Computed values

ωB97M-V//PBE0-D3(BJ) predicts that the gas-phase reaction CHI3 → CHI2 + I has a BDE_298 of 177.5 kJ/mol, a G(products) − G(reactants) at 298 K and 1 bar of 134 kJ/mol, a G(products) − G(reactants) at 500 K and 1 bar of 104 kJ/mol and a G(products) − G(reactants) at 700 K and 1 bar of 73 kJ/mol. PBE0-D3(BJ) predicts that the gas-phase reaction TiCl3(NMe2) → TiCl3 + NMe2 (remark: not checked against measurements) has a BDE_298 of 289.7 kJ/mol and a reaction entropy at 298 K and 1 bar of 179 J/(mol K). r2SCAN-D4//PBE0-D3(BJ) gives the gas-phase reaction MoO2Cl2 → MoO2Cl + Cl a BDE_298 of 428.6 kJ/mol. ωB97M-V//PBE0-D3(BJ) gives the gas-phase reaction NiCl2(C2H4) → NiCl2 + C2H4 (remark: this method missed its lab check) a BDE_298 of 57.8 kJ/mol, a G(products) − G(reactants) at 298 K and 1 bar of 21 kJ/mol, a G(products) − G(reactants) at 500 K and 1 bar of -5 kJ/mol and a G(products) − G(reactants) at 700 K and 1 bar of -30 kJ/mol. ωB97M-V//PBE0-D3(BJ) gives the gas-phase reaction IrCp(CO)(PEt3) → IrCp(PEt3) + CO (remark: not checked against measurements; a species has a lower, rearranged form) a BDE_298 of 290.4 kJ/mol, a G(products) − G(reactants) at 298 K and 1 bar of 236 kJ/mol, a G(products) − G(reactants) at 500 K and 1 bar of 198 kJ/mol and a G(products) − G(reactants) at 700 K and 1 bar of 161 kJ/mol. PBE0-D3(BJ) predicts that the gas-phase reaction Se(NEtMe)2 → Se(NEtMe) + NEtMe (remark: not checked against measurements) has a BDE_298 of 165.5 kJ/mol and a reaction entropy at 298 K and 1 bar of 209 J/(mol K). ωB97M-V//PBE0-D3(BJ) predicts that the gas-phase reaction CdF2 → CdF + F has a BDE_298 of 436.0 kJ/mol, a G(products) − G(reactants) at 298 K and 1 bar of 395 kJ/mol, a G(products) − G(reactants) at 500 K and 1 bar of 367 kJ/mol and a G(products) − G(reactants) at 700 K and 1 bar of 338 kJ/mol. CCSD(T)//PBE0-D3(BJ) predicts that the gas-phase reaction GeHMe3 → GeMe3 + H has a BDE_298 of 362.3 kJ/mol. CCSD(T)//PBE0-D3(BJ) predicts that the gas-phase reaction Zr(NMe2)4(NH3) → Zr(NMe2)4 + NH3 (remark: not checked against measurements) has a BDE_298 of 43.1 kJ/mol. ωB97M(2)//PBE0-D3(BJ) predicts that the gas-phase reaction Ni(CO)3(thf) → Ni(CO)3 + THF (thf: tetrahydrofuran) (remark: this method missed its lab check) has a BDE_298 of 75.3 kJ/mol. r2SCAN-D4//PBE0-D3(BJ) predicts that the gas-phase reaction SeHI → SeH + I (remark: spin-orbit coupling is treated only roughly) has a BDE_298 of 168.8 kJ/mol. ωB97M(2)//PBE0-D3(BJ) gives the gas-phase reaction GeMe → Ge + Me a BDE_298 of 253.2 kJ/mol. PBE0-D3(BJ) gives the gas-phase reaction RhCp(CO)(PF3) → RhCp(CO) + PF3 (remark: not checked against measurements; a ground state's spin is unsure) a BDE_298 of 238.0 kJ/mol and a reaction entropy at 298 K and 1 bar of 176 J/(mol K). CCSD(T)//PBE0-D3(BJ) predicts that the gas-phase reaction CaCl2 → CaCl + Cl (remark: not checked against measurements) has a BDE_298 of 476.6 kJ/mol. ωB97M-V//PBE0-D3(BJ) predicts that the gas-phase reaction Si(OMe)3(OSiMe3) → Si(OMe)3 + OSiMe3 (remark: not checked against measurements) has a BDE_298 of 605.3 kJ/mol, a G(products) − G(reactants) at 298 K and 1 bar of 547 kJ/mol, a G(products) − G(reactants) at 500 K and 1 bar of 506 kJ/mol and a G(products) − G(reactants) at 700 K and 1 bar of 464 kJ/mol. ωB97M-V//PBE0-D3(BJ) predicts that the gas-phase reaction LaCl2 → LaCl + Cl (remark: not checked against measurements; spin-contaminated; a ground state's spin is unsure) has a BDE_298 of 506.5 kJ/mol, a G(products) − G(reactants) at 298 K and 1 bar of 475 kJ/mol, a G(products) − G(reactants) at 500 K and 1 bar of 453 kJ/mol and a G(products) − G(reactants) at 700 K and 1 bar of 431 kJ/mol. PBE0-D3(BJ) gives the gas-phase reaction Cu(dmap)2 → Cu(dmap) + dmap (dmap: 1-dimethylamino-2-propoxo) (remark: not checked against measurements) a BDE_298 of 349.0 kJ/mol and a reaction entropy at 298 K and 1 bar of 225 J/(mol K). ωB97M(2)//PBE0-D3(BJ) gives the gas-phase reaction Ti(NMe2)4(OH2) → Ti(NMe2)4 + H2O (remark: not checked against measurements; a ligand is only loosely held) a BDE_298 of 20.4 kJ/mol. CCSD(T)//PBE0-D3(BJ) predicts that the gas-phase reaction Ta(OH)3 → Ta(OH)2 + OH (remark: not checked against measurements; a ground state's spin is unsure) has a BDE_298 of 517.5 kJ/mol. r2SCAN-D4//PBE0-D3(BJ) gives the gas-phase reaction MoEtCl5 → MoCl5 + Et a BDE_298 of 47.2 kJ/mol. ωB97M(2)//PBE0-D3(BJ) predicts that the gas-phase reaction Cu(acac) → Cu + acac (acac: acetylacetonato) (remark: not checked against measurements) has a BDE_298 of 350.6 kJ/mol. CCSD(T)//PBE0-D3(BJ) gives the gas-phase reaction Pt(MeCp)2 → Pt(MeCp) + MeCp (remark: not checked against measurements) a BDE_298 of 337.1 kJ/mol. PBE0-D3(BJ) predicts that the gas-phase reaction NbF2 → NbF + F (remark: not checked against measurements) has a BDE_298 of 628.5 kJ/mol and a reaction entropy at 298 K and 1 bar of 121 J/(mol K). r2SCAN-D4//PBE0-D3(BJ) gives the gas-phase reaction Ga(OH)2 → Ga(OH) + OH (remark: not checked against measurements) a BDE_298 of 225.7 kJ/mol.